crystal, functional, remark, energy change on adsorbing an isolated atom on the surface (negative if bound) [eV]
single Ru adatom on Al-substituted Mo(110) (Al in 1/4 of the top layer), r2SCAN+rVV10, this method missed its lab check on metal adatoms; the added element's arrangement is assumed, -5.911
lone Cu adatom on a double pseudomorphic Ni layer supported on Cu(100), DFT-PBEsol, the same calculation in r2SCAN+rVV10 missed its lab check on metal adatoms; the added element's arrangement is assumed, -3.728